LDA run on manganese selenide (MnSe) (space group P4/nmm, no. 129), Sb_Mn, on 1 of 16 sublattice sites finished: DOS within ~0.4 eV of EF = 0.154 states/eV per atom, spin polarization near the Fermi level = -53.16 %, total spin moment ms of the cell = 3.995 μ_B, largest on-site spin moment = 4.151 μ_B
r²SCAN run on zirconium oxide (Zr3O4) (space group Fmmm, no. 69) finished: DOS within ~0.4 eV of EF = 0.231 states/eV per atom
HSE run on Pt-Pd compound Pt5Pd7 (space group Cm, no. 8), Ag_Pd (site 4 of 7), on 1 of 21 sublattice sites finished: DOS within ~0.4 eV of EF = 1.119 states/eV per atom
GGA-PBEsol run on Ti-Al compound TiAl2 (space group P6_3/mmc, no. 194), V_Ti[0], calculated in a cell of 36 atoms finished: DOS within ~0.4 eV of EF = 0.525 states/eV per atom
r²SCAN run on Fe-Co-Pd-Ni compound FeCoPd4Ni5 (space group Cm, no. 8) finished: DOS within ~0.4 eV of EF = 0.840 states/eV per atom, spin polarization near the Fermi level = -66.43 %, largest on-site spin moment = 3.275 μ_B, formation energy referenced to the C2/m phases of Co2Pd4Ni5 and Fe2Pd4Ni5 = -4.818 meV atom⁻¹
MS0 run on Ir-Co-Cu-Al compound IrCoCu2Al6 (space group P3m1, no. 156), V_Co[0], calculated in a cell of 40 atoms finished: DOS within ~0.4 eV of EF = 0.264 states/eV per atom
GGA-PBEsol run on Mn-Fe-Pt compound MnFe8Pt3 (space group Cmmm, no. 65), Fe_Pt[0] (next to 10 Fe and 2 Mn), calculated in a cell of 24 atoms (remark: not the ground state) finished: DOS within ~0.4 eV of EF = 1.320 states/eV per atom, spin polarization near the Fermi level = -19.73 %, total spin moment ms of the cell = 51.35 μ_B, largest on-site spin moment = 2.912 μ_B
GGA-PBEsol run on Ti2Nb8Ge3Si3 (space group P1, no. 1), Ti_Si[0] (site 1 of 2), calculated in a cell of 32 atoms finished: DOS within ~0.4 eV of EF = 0.695 states/eV per atom
mBEEF run on yttrium boride (YB4) (space group P4/mbm, no. 127), S_B (site 2 of 3), 6.25% S-doped finished: DOS within ~0.4 eV of EF = 0.155 states/eV per atom
GGA-PBEsol run on rhodium phosphide (RhP3) (space group Im-3, no. 204) finished: DOS within ~0.4 eV of EF = 0.131 states/eV per atom
HSE06+D3(BJ) run on AgC2S2O6F6 (space group P-1, no. 2) finished: DOS within ~0.4 eV of EF = 0.097 states/eV per atom
r²SCAN run on Ag-Ga-Sn compound Ag9Ga2Sn (space group P4/mmm, no. 123), Cd_Ag (site 2 of 4), on 1 of 18 sublattice sites (remark: doubtful) finished: DOS within ~0.4 eV of EF = 0.289 states/eV per atom
GGA-PBEsol run on Ru-Ir compound Ru7Ir3 (space group P-6m2, no. 187) finished: DOS within ~0.4 eV of EF = 0.865 states/eV per atom, arithmetic mean of the Voigt and Reuss shear moduli = 198.2 GPa, aggregate Young's modulus Y (VRH) = 502.5 GPa, second-order elastic constant C11 = 653.8 GPa, second-order elastic constant C12 = 212.2 GPa, second-order elastic constant C13 = 199.4 GPa
r²SCAN+SOC run on Lu-Rh-Sn compound LuRhSn (space group P31m, no. 157), Rh_Sn[0], calculated in a cell of 27 atoms finished: DOS within ~0.4 eV of EF = 0.537 states/eV per atom
MS1 run on orthorhombic RuB2, Mg_Ru, on 1 of 8 sublattice sites finished: DOS within ~0.4 eV of EF = 0.231 states/eV per atom
GGA-PBEsol run on Fe-Pt compound Fe8Pt (space group I4/mmm, no. 139) finished: DOS within ~0.4 eV of EF = 0.896 states/eV per atom, spin polarization near the Fermi level = 5.35 %, largest on-site spin moment = 2.504 μ_B
LDA run on Sc-Pd-Ag compound ScPd14Ag (space group P4/mmm, no. 123), V_Pd[0] (site 4 of 5), calculated in a cell of 32 atoms finished: DOS within ~0.4 eV of EF = 1.245 states/eV per atom
r²SCAN run on LaFe3Ge2 (space group P63/mmc), neutral N interstitial, 36-atom cell finished: DOS within ~0.4 eV of EF = 0.620 states/eV per atom, spin polarization near the Fermi level = -27.63 %, largest on-site spin moment = 2.866 μ_B
HISS run on Sc-Cu-Ga compound Sc3Cu2Ga9 (space group Immm, no. 71), Y_Sc (next to 12 Ga), 11.1% Y-doped finished: DOS within ~0.4 eV of EF = 0.270 states/eV per atom
r²SCAN run on Ti3ZnAl2 (space group P4/mmm), Si substituting for Al, 1 in 18 finished: DOS within ~0.4 eV of EF = 0.835 states/eV per atom
r²SCAN run on lanthanum silver iridium germanide (La2AgIr3Ge4) (space group C222, no. 21) finished: DOS within ~0.4 eV of EF = 0.551 states/eV per atom
r²SCAN run on Pt-Al compound Pt3Al (space group I4/mcm, no. 140), Li_Al, on 1 of 8 sublattice sites (remark: doubtful: the cell's symmetry or starting geometry may have kept it from a lower structure) finished: DOS within ~0.4 eV of EF = 0.601 states/eV per atom
r²SCAN run on CrCo7 (space group Fm-3m), Mn substituting for Cr, 1 in 4 finished: DOS within ~0.4 eV of EF = 0.828 states/eV per atom, spin polarization near the Fermi level = -19.96 %, total spin moment ms of the cell = 57.92 μ_B, largest on-site spin moment = 3.439 μ_B
HSE run on niobium titanium oxide (NbTi3O8) (space group Cm, no. 8), P_O (site 3 of 8), on 1 of 24 sublattice sites finished: DOS within ~0.4 eV of EF = 0.247 states/eV per atom
HSE run on Mg-Ga-Sn compound Mg14GaSn (space group Amm2, no. 38), V_Mg[0] (site 7 of 7), calculated in a cell of 32 atoms finished: DOS within ~0.4 eV of EF = 0.332 states/eV per atom
r²SCAN-L run on SnSTe (space group I4_1md, no. 109), Se_Te, on 1 of 8 sublattice sites finished: DOS within ~0.4 eV of EF = 0.300 states/eV per atom
r²SCAN+SOC run on Ta-V-Rh compound TaVRh6 (space group P4/mmm, no. 123), neutral vanadium-on-Ta antisite defect, calculated in a cell of 32 atoms finished: DOS within ~0.4 eV of EF = 0.628 states/eV per atom
GGA-PBEsol run on La6CO5 (space group C2/m, no. 12), O_i[0], calculated in a cell of 36 atoms finished: DOS within ~0.4 eV of EF = 0.326 states/eV per atom
SOGGA run on Y-Pd-In compound YPd9In2 (space group P4/mmm, no. 123), Ag_Pd (site 4 of 4), on 1 of 18 sublattice sites finished: DOS within ~0.4 eV of EF = 0.646 states/eV per atom
LDA run on Rh-Co-Al compound Rh2CoAl4 (space group P4/mmm, no. 123) finished: DOS within ~0.4 eV of EF = 0.454 states/eV per atom
BEEF-vdW run on Fe-Zn compound FeZn2 (space group I4_1/amd, no. 141) finished: DOS within ~0.4 eV of EF = 0.592 states/eV per atom, spin polarization near the Fermi level = -46.62 %, largest on-site spin moment = 2.259 μ_B
r²SCAN run on W2Mo2Si6GeC9 (space group R3m, no. 160), middle impurity pair finished: DOS within ~0.4 eV of EF = 0.320 states/eV per atom